Simulation summary

| formula | symmetry | case | theory | result |
|---|---|---|---|---|
| Li2CuRe3O12 | P-1 | compare: mixture | RPBE | RPBE equilibrium volume 36.16 Å^3/atom; energy of formation E_f at the RPBE level -1.698 eV atom⁻¹ |
| Li2Y2MoO5 | No. 2 | - | r2SCAN+U | formation enthalpy -2.77 eV atom⁻¹ |
| Na4Li(CN)(CN2)2 | No. 107 | - | HSE06 hybrid DFT | computed band gap 4.59 eV |
| Ba2FeVO5 | No. 107 | - | r2SCAN+U | max. atomic moment 3.66 μB; J_s 0.27 T; modulus of the electron spin polarization P(E_F) 100 % |
| vaterite lutetium borate | No. 15 | - | r2SCAN meta-GGA | net magnetic moment μ 0.00 μ_B/atom |
| Er7P2Se6 | No. 225 | - | r2SCAN meta-GGA | mass density 7.90 g/cm3; energy relative to competing phases 2 meV/atom; density of states at the Fermi level 0.30 per eV per atom |
| CsCaCuC4 | No. 119 | - | r2SCAN meta-GGA | net magnetic moment μ 0.00 μ_B/atom |
| AuAlO2 | I41/a | - | r2SCAN+rVV10 | cell volume per atom 13.3 Å^3/atom |
| hafnium oxysulfide (HfOS) | No. 166 | - | r2SCAN meta-GGA | mass density 7.32 g/cm3; energy relative to competing phases 59 meV/atom; cohesive energy 6.80 eV atom⁻¹ |
| CaSn(BO3)2 | R-3 | - | evGW0 from PBE | smallest direct gap from eigenvalue self-consistent GW0 7.42 eV |
| CsRb3AuI3 | No. 221 | - | HSE06 hybrid DFT | computed band gap 3.96 eV |
| La5Pb3I | No. 193 | - | r2SCAN+rVV10 | mass density 8.04 g/cm3; energy relative to competing phases -27 meV/atom; cohesive energy 4.51 eV atom⁻¹; density of states at the Fermi level 0.43 per eV per atom |